{"compound": "Ru65W35 with an amorphous structure", "system": "prepared by the melt-quenching technique", "method": "PBEsol", "remark": "a learned potential made the glass", "typical distance from W to the nearest W [Å]": 2.73, "typical distance from W to the nearest Ru [Å]": 2.51, "typical distance from Ru to the nearest Ru [Å]": 2.55}